According to DFT (PBEsol), the magnesium zinc cadmium telluride Mg$_{2}$ZnCdTe$_{4}$ in Pm ((001) biaxial strain, ε = +2.4%) has an elastic strain energy of 6.949 meV/atom and an average in-plane stress (tensile positive) of 1.434 GPa. According to r2SCAN meta-GGA, calcium peroxide in Cmcm (+3% equibiaxial strain in (001), other strain components zero) has an elastic strain energy of 11.55 meV/atom and an average in-plane stress (tensile positive) of 4.465 GPa. At the PET-OMat-S (machine-learned potential) level, Ba$_{2}$BiSbO$_{6}$ in C2/m ([100] axis strained uniaxially by +3%) shows an elastic strain energy of 6.443 meV/atom and a uniaxial stress (+ tensile, − compressive) of 4.225 GPa. At the LAK level, beta-magnesium silicide (+2% equibiaxial strain in (111), other strain components zero) shows an elastic strain energy of 7.959 meV/atom and an average in-plane stress (tensile positive) of 2.910 GPa. At the PET-OMat-S (machine-learned potential) level, SrAl2C2 in P-3m1 (+1% biaxial strain in the (0001) plane) shows an elastic strain energy of 2.416 meV/atom and an average in-plane stress (tensile positive) of 2.591 GPa. At the TM level, Cd4Hg2STe5 in P3m1 (-2% biaxial strain in the (0001) plane) shows an elastic strain energy of 5.910 meV/atom and an average in-plane stress (tensile positive) of -1.359 GPa. According to PET-OMat-S (machine-learned potential), D022 TaNi3 in I4/mmm (-2.4% biaxial strain in the (100) plane) has an elastic strain energy of 12.07 meV/atom and an average in-plane stress (tensile positive) of -6.847 GPa. At the r2SCAN meta-GGA level, FrCs$_{4}$HBr$_{4}$ in I4/m ([100] axis strained uniaxially by +3%) shows an elastic strain energy of 1.990 meV/atom and a uniaxial stress (+ tensile, − compressive) of 0.454 GPa. According to LAK, MgZrIrIn intermetallic in F$\bar{4}$3m (+3% equibiaxial strain in (001), other strain components zero) has an elastic strain energy of 26.68 meV/atom and an average in-plane stress (tensile positive) of 7.202 GPa. At the r2SCAN meta-GGA level, YCuSnSe$_{2}$S in Cc ((100) biaxial strain, ε = -1.2%) shows an elastic strain energy of 2.004 meV/atom and an average in-plane stress (tensile positive) of -1.140 GPa. According to HSE06 hybrid DFT, Ga$_{2}$AlAsSb$_{2}$ in P3m1 ([0001] axis strained uniaxially by +1.5%) has an elastic strain energy of 2.103 meV/atom and a uniaxial stress (+ tensile, − compressive) of 1.649 GPa. At the r2SCAN meta-GGA level, digallium pentatelluride in I4/m ((001) biaxial strain, ε = -1.2%) shows an elastic strain energy of 1.296 meV/atom and an average in-plane stress (tensile positive) of -0.475 GPa. At the r2SCAN meta-GGA level, zincblende beryllium selenide (shear strain of +3.38% between the [001] and [110] directions) shows an elastic strain energy of 4.312 meV/atom and a shear stress of 2.369 GPa. According to PET-OMAD-S (machine-learned potential), aluminum antimonide (shear strain of +2.25% between the [110] and [001] directions) has an elastic strain energy of 1.748 meV/atom and a shear stress of 0.860 GPa. According to PET-MAD-S 1.6 (machine-learned potential), the gallium aluminum arsenide GaAl$_{2}$As$_{3}$ in P3m1 ((10$\bar{1}$0) biaxial strain, ε = +2%) has an elastic strain energy of 7.972 meV/atom and an average in-plane stress (tensile positive) of 2.684 GPa. At the DFT (PBEsol) level, HZnOF in Pnma (shear strain of +4.5% between the [100] and [010] directions) shows an elastic strain energy of 1.788 meV/atom and a shear stress of 1.357 GPa. At the r²SCAN+D4 level, zincblende zinc sulphide ([001] axis strained uniaxially by +2%) shows an elastic strain energy of 1.463 meV/atom and a uniaxial stress (+ tensile, − compressive) of 1.242 GPa. According to r2SCAN meta-GGA, ZrSi$_{2}$C$_{3}$ in Imm2 ([010] axis strained uniaxially by +1.5%) has an elastic strain energy of 1.767 meV/atom and a uniaxial stress (+ tensile, − compressive) of 3.091 GPa. At the PET-OMAD-S (machine-learned potential) level, rutile SnO2 in P42/mnm (-3% uniaxial strain along [110]) shows an elastic strain energy of 11.58 meV/atom and a uniaxial stress (+ tensile, − compressive) of -10.44 GPa. At the MS-PBEl level, KTlSeS in Ima2 ([010] axis strained uniaxially by +1.5%) shows an elastic strain energy of 0.433 meV/atom and a uniaxial stress (+ tensile, − compressive) of 0.351 GPa. According to PBEsol+D3(BJ), barium zincate in Cmcm ((010) biaxial strain, ε = -1%) has an elastic strain energy of 1.976 meV/atom and an average in-plane stress (tensile positive) of -1.955 GPa. According to PBEsol+D3, 2H-SiC in P63mc (+1% uniaxial strain along [11-20], other dimensions held) has an elastic strain energy of 1.335 meV/atom and a uniaxial stress (+ tensile, − compressive) of 4.957 GPa. At the r²SCAN+rVV10 level, InGa$_{2}$Te$_{2}$Se in Cm ((001) biaxial strain, ε = +1.5%) shows an elastic strain energy of 2.268 meV/atom and an average in-plane stress (tensile positive) of 0.766 GPa. According to PET-MAD-S 1.6 (machine-learned potential), CsRbK$_{4}$Te$_{2}$H$_{2}$ in I4/mmm (under uniaxial strain of -4.5% in the [110] direction, other dimensions fixed) has an elastic strain energy of 7.357 meV/atom and a uniaxial stress (+ tensile, − compressive) of -1.706 GPa.